Computed values

* V₂S₃Se, atomically thin sheet, +2% biaxial strain in its plane: DFT-r2SCAN maximum atom-resolved spin moment 1.122 μB, ΔE vs. the undeformed cell 9.466 meV per atom, average in-plane stress (tensile positive) 2.517 N/m
* gallium indium antimonide GaInSb₂ (P3m1): PET-OMat-S (machine-learned potential) elastic stiffness constant C44 17.79 GPa, Poisson's ratio from the Hill-averaged bulk and shear moduli 0.272, Vickers hardness predicted by an empirical model 3.156 GPa, speed of sound (longitudinal, polycrystalline) 3.539 km s⁻¹, aggregate shear-wave velocity VS 1.981 km s⁻¹, Debye characteristic temperature from elastic data 203.9 K